Computed values

Task: estimate the r2SCAN+SOC result for Rb₂CdCrCl₆ in #139.
Answer: orbital contribution to the Cr magnetic moment with spins oriented along the a axis -0.010 Bohr magnetons

Task: estimate the DFT (r2SCAN) result for Ba₆PdAu in #148.
Answer: principal component of the electric field gradient at the barium site -7.46 ×10²¹ V/m², asymmetry parameter of the electric field gradient at Ba 0.32, absolute value of the nuclear quadrupole coupling constant of barium 42.6 MHz, highest Ba NQR frequency 21.6 MHz, principal component of the electric field gradient at the palladium site 0.62 ×10²¹ V/m² and asymmetry parameter of the electric field gradient at Pd 0.00

Q: What does r2SCAN+SOC give for Zr2MnRu5Si2 in P4/mbm?
A: The Mn orbital magnetic moment (spin quantization axis along c) is 0.022 Bohr magnetons and the orbital contribution to the Mn magnetic moment with spins oriented along the a axis is 0.017 Bohr magnetons.

Q: What does r2SCAN+rVV10 give for a film of Ti₅Si₃ (101̄1) on CuRhO₂ (101̄4)?
A: The interfacial dipole shift is -1.78 eV.

Q: What does DFT (r2SCAN) give for Mg₂Au in #62?
A: The principal component of the electric field gradient at the gold site is 10.7 ×10²¹ V/m², the asymmetry parameter of the electric field gradient at Au is 0.35, the absolute value of the nuclear quadrupole coupling constant of gold is 141 MHz and the highest Au NQR frequency is 71.9 MHz.

Q: What does r2SCAN+SOC give for electrons in Cs2CeCl6 in P-3m1 (remark: The undoped crystal's own electrons and holes change the coefficient by 10 μV/K or more up to 10¹⁹ per cm³ at 900 K, and the second set's often at heavier doping and lower temperature too. Those values, of which some even have their sign reversed, hang on the gap, and on giving electrons and holes the same relaxation time. r2SCAN usually makes a gap too narrow. HSE06 gives these bands a gap of 3.09 eV; The electrons are so heavy that they may hop rather than move in bands, which the calculation assumes)?
A: The Seebeck coefficient at 900 K and a carrier concentration of 1e+21 cm⁻³ is -391 μV K⁻¹.

Task: estimate the DFT (r2SCAN) result for the 197Au nuclear gamma resonance (NGR) spectrum of Ni₇Au₂ in #162.
Answer: gold quadrupole splitting Δ 0.86 mm/s, principal component of the electric field gradient at the gold site 8.12 ×10²¹ V/m² and asymmetry parameter of the electric field gradient at Au 0.00

Task: estimate the hybrid DFT (HSE06) result for SnSb₃(PO₄)₄ in #6.
Answer: calculated band gap Eg 1.88 eV

Task: estimate the HSE06+SOC result for the In₀.₂₅Al₀.₄₃₇₅Ga₀.₃₁₂₅N/InₓAl₁₋ₓN (x = 0.3125) interface, strained to ZnO (101̄0) (remark: this method failed a lab check: barrier for holes).
Answer: valence-band offset (In₀.₂₅Al₀.₄₃₇₅Ga₀.₃₁₂₅N minus In₀.₃₁₂₅Al₀.₆₈₇₅N) 0.060 eV

Q: What does DFT (r2SCAN) give for SnGeSi2 in I-42d?
A: The ordinary refractive index is 3.777 and the refractive index for light polarized along the c axis is 3.762.

Task: estimate the r2SCAN+SOC result for Ni₃Pd₃Pt in #148.
Answer: magnetocrystalline anisotropy energy per unit volume 1.56 MJ/m³, magneto-crystalline anisotropy energy E_MCA 0.30 meV per magnetic atom, anisotropy field Ba 7.9 T, hardness parameter κ 2.81 and upper bound on (BH)_max 50 kJ/m³

Task: estimate the r2SCAN+rVV10 result for sodium trichloromercurate in #62.
Answer: principal component of the electric field gradient at the mercury site -41.5 ×10²¹ V/m² and asymmetry parameter of the electric field gradient at Hg 0.08